[r2SCAN] MgEr/InAlP2(110) stack: interface energy per unit area = -1.60 J/m²
[a dielectric-dependent hybrid+SOC] junction between Ba0.5Sr0.5Sn0.5Ti0.5O3 and Ba0.5Sr0.5Hf0.75Ti0.25O3, (001) orientation, at the in-plane lattice constant of Ba0.5Sr0.5Sn0.5Ti0.5O3: valence band discontinuity ΔE_v (positive if higher in Ba0.5Sr0.5Sn0.5Ti0.5O3) = 0.093 eV, calculated band gap of Ba0.5Sr0.5Sn0.5Ti0.5O3 = 5.092 eV, calculated band gap of Ba0.5Sr0.5Hf0.75Ti0.25O3 = 4.663 eV
[r2SCAN+rVV10] YF3(111) (β-YF3 structure)/Pd(001) interface: equilibrium interface separation d_eq = 1.88 angstrom
[r2SCAN] As_Si at the A-type CoSi2/Si(111) interface, 1.95 x 10^14 cm^-2 (remark: an idealized interface; this method failed its lab check): change in the conduction-band Schottky barrier with dopant segregation (doped − undoped) = -0.14 eV